| compound | symmetry | case | theory | specific surface energy [J/m2] |
|---|---|---|---|---|
| LiCdBO3 | P-1 | (110) surface, 4.4 Å film | PBEsol | 0.78 |